- monoclinic Sb₂Se₃ (antimony triselenide) (P2₁/m): LC-ωPBE (remark: doubtful) calculated VBM–CBM gap 3.6 eV [observed: Sb2Se3 (Pnma): band gap = 1.2 eV (300 K)]
- rhombohedral In₅Al₂As₅Bi₂ (R3m): HSE calculated VBM–CBM gap 0.0 eV
- monoclinic Ag₂MnInO₄ (C2/m): HSE (remark: doubtful) calculated VBM–CBM gap 1.7 eV
- MgPb3Sn2Te6 (C2/m): r²SCAN calculated VBM–CBM gap 0.8 eV
- trigonal HfW₄VN₆ (P3m1), on the lattice of HfTi4VN6: N12 calculated VBM–CBM gap 0.0 eV
- InAl2GaAs2Sb2 (Pm), +1.5% biaxial strain in the (010) plane, other dimensions held: r2SCAN+D4 calculated VBM–CBM gap 0.3 eV
- tetragonal ScPdCuGe₂ (I4̄m2), -3.6% biaxial strain in the (001) plane: GGA-PBEsol calculated VBM–CBM gap 0.0 eV
- orthorhombic LuTaN₂O (Ima2), on the lattice of LaTaN2O: SG4 calculated VBM–CBM gap 1.4 eV
- tetragonal Ba₂ZnCd (P4/mmm), on the lattice of Ba2ZnIn: LAK calculated VBM–CBM gap 0.0 eV
- tetragonal Be₂Cd₂STe₃ (P4̄m2), on the lattice of Be2Zn2STe3: DD-RSH-CAM calculated VBM–CBM gap 2.1 eV
- orthorhombic S (sulfur) (Cmme), at 2 GPa: rev-vdW-DF2 calculated VBM–CBM gap 0.6 eV [observed: S (native sulfur, Fddd) at ambient pressure: band gap = 2.6 eV (approximate)]
- tetragonal GeSi₂ (I4₁/amd): SOGGA11 (remark: doubtful: the gap is so narrow that the bands may be crossed or inverted) calculated VBM–CBM gap 0.1 eV
- orthorhombic Sc₃Sb₂Se (Immm), -3.6% uniaxial strain along [100], other dimensions held: HSE calculated VBM–CBM gap 0.0 eV
- monoclinic RbHS (rubidium hydrosulfide) (P2₁/m), -1.5% biaxial strain in the (010) plane: r²SCAN calculated VBM–CBM gap 3.7 eV
- tetragonal CuHg₂InSe₄ (I4̄): r2SCAN+D3(BJ) calculated VBM–CBM gap 0.0 eV
- Mg5HgO6 (P2/m): LDA calculated VBM–CBM gap 1.5 eV
- tetragonal PdAuZn (I4mm): LDA calculated VBM–CBM gap 0.0 eV
- 2H-tin disulfide (P3̄m1), +1.6% biaxial strain in the (10-10) plane, other dimensions held: r2SCANh calculated VBM–CBM gap 2.4 eV [observed: unstrained SnS2 (CdI2 type, berndtite, P-3m1): band gap = 2.2 eV]
- rhombohedral CsKBrI (R3m), +1% uniaxial strain along [0001]: DD-r2SCANH calculated VBM–CBM gap 6.5 eV
- tetragonal Ba₂Zn₂OSe₂F₂ (I4/mmm): HSE calculated VBM–CBM gap 2.8 eV
- rhombohedral CdMg₂S₂Se (R3m), at 2 GPa: GW (G₀W₀@r2SCAN) calculated VBM–CBM gap 3.1 eV
- trigonal Zn₂SCl₂ (P3̄m1): M06-SX calculated VBM–CBM gap 2.9 eV
- cubic TiNb₃CN₃ (Pm3̄m): HSEsol calculated VBM–CBM gap 0.0 eV
- trigonal Ta₄W₂Mo₃ (P3̄m1): HSE calculated VBM–CBM gap 0.0 eV